DFT results

Compound, Space group, Case, Method, Remark, Result
Pca2_1 ZrO₂ (110) slab in vacuum (8 cation layers), -, "polar axis c, at +3% biaxial strain, bare", r²SCAN+rVV10, not checked against measurements, "surface formation energy (mean of both faces, relative to the equally strained crystal) 1.73 J/m²; formation energy from unstrained monoclinic (P21/c) bulk 639.6 meV per cation; total energy of the uncleaved crystal at matching strain relative to that of undeformed monoclinic bulk (space group P21/c) 107.5 meV per cation; absolute difference in E_vac between the top and bottom surfaces 0.00 eV"
a free-standing (100) film of 6 cation layers cut from polar orthorhombic (Pca21) Hf0.5Zr0.5O2, -, "polar axis c, Hf and Zr in alternate planes, with 1 H2O taken up on each face per 26 Å² cell", r²SCAN on r²SCAN+rVV10 geometries, the same calculation in r2SCAN+rVV10 missed its lab check, "surface formation energy (mean of both faces, relative to the crystal and free H2O at 0 K) 0.41 J/m²; E_ads per H₂O on the clean slab (negative if exothermic) -1.900 eV"
free-standing θ-Al₂O₃(001) slab (C2/m) with 3 cation layers, -, "indexed on a 11.8 × 2.9 × 5.6 Å cell, bare", PBEsol on r²SCAN+rVV10 geometries, not checked against measurements, "surface formation energy (mean of both faces) 1.94 J/m²; energy relative to the bulk α (corundum, R-3c) phase 785.3 meV per cation; energy of the crystal that it was cut from relative to the bulk α (corundum, R-3c) phase 94.7 meV per cation; absolute difference in E_vac between the top and bottom surfaces 0.59 eV"
free-standing rutile (P42/mnm) TiO₂(101) slab with 6 cation layers, -, "2×1 cell, with 2 HF taken up on each face per 50 Å² cell", PBEsol on r²SCAN+rVV10 geometries, not checked against measurements, "surface formation energy (mean of both faces, relative to the crystal and free HF at 0 K) -0.03 J/m²; E_ads per HF on the clean slab (negative if exothermic) -1.812 eV"
a free-standing (0001) film of 3 cation layers cut from wurtzite (P63mc) GaN, -, "2×2 cell, with 3 × (OH⁻ added on the positive face and H⁺ added on the negative face) per 35 Å² cell", LDA on r²SCAN+rVV10 geometries, not checked against measurements, "surface formation energy (mean of both faces, relative to the crystal and free H2O at 0 K) 0.12 J/m²; formation energy from bulk wurtzite (P63mc) and free H₂O molecules at 0 K 43.6 meV per cation"
nickel silicide (NiSi), No. 62, "(100) facet, outer planes as cut: Ni/Ni/Si/Si at depths of 0.0/0.1/1.0/1.7 Å, axes: 5.2 × 3.4 × 5.6 Å", optB88-vdW//rev-vdW-DF2, not checked against measurements, surface formation energy (at mid-range chemical potentials) 2.53 J/m²
cobalt silicide (CoSi), No. 198, "(201) facet, outer planes as cut: Si/Si/Si/Co at depths of 0.0/0.4/0.6/0.8 Å", rev-vdW-DF2, not checked against measurements, surface formation energy (at mid-range chemical potentials) 2.20 J/m²; surface formation energy (Si-poor limit) 2.36 J/m²; surface formation energy (Si-rich limit) 2.05 J/m²
(112̄6) Ru surface, No. 194, "unreconstructed, vicinal to (0001)", GGA-PBEsol, not checked against measurements, surface formation energy 3.64 J/m²